Computed values

crystal, case, functional, remark, thermodynamic energy threshold E_thr at 0 K [eV]
gas-phase dissociative ionization e⁻ + Nb(iPr)Cl4 → Nb(iPr)Cl3⁺ + Cl + 2 e⁻, -, PBE0-D3(BJ)//ωB97X-D3(BJ), not checked against measurements, 10.22
gas-phase dissociative electron attachment e⁻ + InMe2(iPr-amd) → InMe(iPr-amd)⁻ + CH3, "iPr-amd: N,N'-diisopropylacetamidinato", B2GP-PLYP-D3(BJ)//ωB97X-D3(BJ), not checked against measurements, 1.50
gas-phase dissociative ionization e⁻ + Cu(dmae)2 → Cu(dmae)⁺ + dmae + 2 e⁻, dmae: 2-dimethylaminoethoxo, PBE0-D3(BJ)//ωB97X-D3(BJ), not checked against measurements, 10.47
gas-phase dissociative ionization e⁻ + SeCl(OSiMe3) → Se(OSiMe3) + Cl⁺ + 2 e⁻, -, B2GP-PLYP-D3(BJ)//ωB97X-D3(BJ), not checked against measurements, 15.45
capture of a free electron by vapor-phase SbH2(NiPr2) with dissociation to SbH2⁻ + NiPr2, -, r2SCAN-D4//ωB97X-D3(BJ), not checked against measurements, 0.43
capture of a free electron by vapor-phase Cr(CO)5(PF3) with dissociation to Cr(CO)5⁻ + PF3, -, B2GP-PLYP-D3(BJ)//ωB97X-D3(BJ), not checked against measurements; spin-contaminated, 0.27
capture of a free electron by vapor-phase Sb(NCO)3 with dissociation to Sb(NCO)2⁻ + NCO, -, ωB97M-V//ωB97X-D3(BJ), not checked against measurements, 1.26
gas-phase ion-pair formation e⁻ + SeMe(tBu) → Se(tBu)⁻ + CH3⁺ + e⁻, -, r2SCAN-D4//ωB97X-D3(BJ), not checked against measurements, 10.76